First-principles data

Q: What does r2SCAN+rVV10 give for polar orthorhombic (Pca21) HfO2 with Y on 3.12% of the cation sites and Nb on 3.12% of the cation sites (stress-free, one quasi-random Hf30YNbO64 cell) (remark: not checked against measurements)?
A: The lattice constant a is 5.237 Å, the lattice constant b is 5.025 Å and the lattice constant c is 5.050 Å.